Calculations on Sc$_3$MgIr$_8$ [P3m1, #156] with r²SCAN yield a Re(ε) at 633 nm of 1.4 and an imaginary dielectric function ε$_2$(633 nm) of 38.

Calculations on YRh$_4$GaSn$_2$ [R$\bar{3}$m, #166] with r²SCAN yield a Re(ε) at 633 nm of -0.06 and an imaginary dielectric function ε$_2$(633 nm) of 14.

With r²SCAN, we obtain for La$_2$Ir$_2$Sn [Immm, #71] a Re(ε) at 633 nm of 1.5 and an imaginary dielectric function ε$_2$(633 nm) of 15.

Calculations on Ag$_2$Au$_2$Zn [C2/c, #15] with r²SCAN yield a Re(ε) at 633 nm of -21 and an imaginary dielectric function ε$_2$(633 nm) of 6.2.

With r²SCAN, we obtain for CrPtB [Cmcm] a Re(ε) at 633 nm of -6.9 and an imaginary dielectric function ε$_2$(633 nm) of 26.

With r²SCAN, we obtain for La2MgAu3Ga4 [P-4m2] a Re(ε) at 633 nm of -1.7 and an imaginary dielectric function ε$_2$(633 nm) of 18.

With r²SCAN, we obtain for Sc$_4$SnBiN$_2$ [P$\bar{6}$m2, #187] a Re(ε) at 633 nm of -1.2 and an imaginary dielectric function ε$_2$(633 nm) of 12.

Calculations on HfZrBiP [P$\bar{6}$m2, #187] with r²SCAN yield a Re(ε) at 633 nm of 5.2 and an imaginary dielectric function ε$_2$(633 nm) of 17.

With r²SCAN, we obtain for BaMgPt$_2$Ga [I$\bar{4}$m2, #119] a Re(ε) at 633 nm of -6.6 and an imaginary dielectric function ε$_2$(633 nm) of 13.

With r²SCAN, we obtain for Sr2Au3Sn4Bi [P-4m2] a Re(ε) at 633 nm of -1.7 and an imaginary dielectric function ε$_2$(633 nm) of 23.

Calculations on MgRuGa [I4mm, #107] with r²SCAN yield a Re(ε) at 633 nm of 5.5 and an imaginary dielectric function ε$_2$(633 nm) of 13.

With r²SCAN, we obtain for SrRh$_2$Ga$_3$ [P6/mmm, #191] a Re(ε) at 633 nm of 0.40 and an imaginary dielectric function ε$_2$(633 nm) of 8.7.

Calculations on Sc$_4$PtCu$_3$ [P4/mmm, #123] with r²SCAN yield a Re(ε) at 633 nm of -3.8 and an imaginary dielectric function ε$_2$(633 nm) of 7.4.

Calculations on LaPdZn2In [Imm2] with r²SCAN yield a Re(ε) at 633 nm of -4.0 and an imaginary dielectric function ε$_2$(633 nm) of 12.

Calculations on NbMo [Pm-3m] with r²SCAN yield a Re(ε) at 633 nm of -3.3 and an imaginary dielectric function ε$_2$(633 nm) of 20.

Calculations on MoNiPt2 [Pmmm] with r²SCAN yield a Re(ε) at 633 nm of -2.2 and an imaginary dielectric function ε$_2$(633 nm) of 44.